First-principles data

| formula | case | functional | remark | smallest-magnitude principal value of the ²⁹Si hyperfine tensor [MHz] | ²⁹Si principal hyperfine coupling constant (intermediate in magnitude) [MHz] | silicon-29 hyperfine interaction along the principal axis of strongest coupling [MHz] |
|---|---|---|---|---|---|---|
| α-quartz SiO₂ | defect pair of a Hf-on-Si substitution and a Hf-on-Si substitution, charge +1, spin 1/2, about C1 symmetry, nucleus: Si with 4 O at 1.60 to 1.61 Å, 3.29 Å from the atom with the most spin | DFT-HSE06 | the isotropic part lacks core polarization | 1.00 | 2.15 | 2.35 |